Simulation summary

DFT-LDA gives monoclinic Ir4Fe (C2/m, No. 12) (under 8 GPa) a density of states N(E) averaged over approximately E_F ± 0.4 eV of 1.013 states/eV per atom and a maximum site-projected spin moment of 1.929 μ_B.